{"formula": "monoclinic Al2 Mg3 N4", "sg": "C2/c", "case": "ε_[100] = +1.2%, uniaxial", "xc": "revTPSS", "effective mass of electrons [m₀]": 0.26}
{"formula": "YGaN2", "sg": "P3m1", "xc": "PBE+D2", "effective mass of electrons [m₀]": 0.14}
{"formula": "W2MoO9", "sg": "Cmmm", "case": "+2% biaxial strain in the (010) plane", "xc": "DFT (PBE)", "remark": "doubtful: the gap is so narrow that the bands may be inverted", "effective mass of electrons [m₀]": 0.23}
{"formula": "monoclinic ordered Ga0.5Al0.5Sb0.75As0.25", "sg": "Cm", "xc": "DFT (r2SCAN)", "effective mass of electrons [m₀]": 0.10}
{"formula": "tetragonal barium titanate", "case": "-4.5% strain along [001], no Poisson relaxation", "measured": "BaTiO3 (P4mm): electron mass = 6.5 m_e (n-type)", "xc": "DFT-LDA", "effective mass of electrons [m₀]": 0.57}
{"formula": "InCu7O4", "sg": "P2/m", "xc": "DFT (PBE)", "remark": "doubtful: the gap is so narrow that the bands may be inverted", "effective mass of electrons [m₀]": 0.20}
{"formula": "orthorhombic Bi1 O6 Pb2 Ta1", "sg": "Amm2", "case": "(001) plane strained biaxially by -0.75%", "xc": "DFT (PBEsol)", "effective mass of electrons [m₀]": 0.52}
{"formula": "cubic titanium orthosilicate", "sg": "F-43m", "case": "pressure: 3 GPa", "xc": "DFT (PBE)", "effective mass of electrons [m₀]": 3.45}
{"formula": "InGa3AlP5", "sg": "Cm", "case": "on the lattice of InGa3AlAs5", "xc": "DFT (PBE)", "effective mass of electrons [m₀]": 0.04}
{"formula": "rhombohedral ordered ScIn0.5Ga0.5O3", "sg": "R3", "case": "(11-20) plane strained biaxially by -1%", "xc": "DFT (PBEsol)", "effective mass of electrons [m₀]": 0.46}
{"formula": "trigonal C4 Hf1 Si3", "sg": "P3m1", "xc": "DFT-LDA", "effective mass of electrons [m₀]": 0.84}
{"formula": "SnSi4C5", "sg": "R3m", "xc": "WC", "remark": "doubtful: the gap is so narrow that the bands may be inverted", "effective mass of electrons [m₀]": 0.30}
{"formula": "monoclinic Cu2 Ge1 O2", "sg": "C2/c", "xc": "DFT (r2SCAN)", "effective mass of electrons [m₀]": 0.46}
{"formula": "monoclinic As3 B2 In4 Sb3", "sg": "C2", "xc": "DFT (r2SCAN)", "remark": "doubtful: the gap is so narrow that the bands may be inverted", "effective mass of electrons [m₀]": 0.04}
{"formula": "orthorhombic Br1 F5 Pb3", "sg": "Cmc2_1", "case": "pressure: 4.5 GPa", "xc": "BLYP", "remark": "doubtful", "effective mass of electrons [m₀]": 0.97}
{"formula": "orthorhombic Pb1 S1 Sn1 Te1", "sg": "Pmn2_1", "xc": "rev-vdW-DF2", "effective mass of electrons [m₀]": 0.22}